Simulation summary

amorphous SiO2 with 4.1 OH per nm², band of the bend of OH bonded to Si (mixed with the motion of the slab's own bonds; the lower in wavenumber of 2 such; one mode per cell) at the reacting site before the step O-H* + SiPh(OMe)3 → O-SiPh(OMe)2* + MeOH, 1.5 nm² cell; rev-vdW-DF2 (remark: such values missed their lab check in r2SCAN+rVV10; one small patch, and a learned potential made the glass; less sure, as it couples to atoms that were held); harmonic wavenumber 817 cm-1
β-Si3N4(0001) with surface densities of 6.0 nm⁻² for NH2 and 6.0 nm⁻² for NH, band of the symmetric N-H stretch of weakly hydrogen-bonded NH2 bonded to Hf and Si (one mode per cell) at the reacting site before the step N-HfCl3* + N2H4 → N-HfCl2(NHNH2)* + HCl (earlier: HfCl4 binds at N-H and loses Cl as HCl), 1.5 nm² cell; PBEsol (remark: such values missed their lab check in r2SCAN+rVV10); harmonic wavenumber 3331 cm-1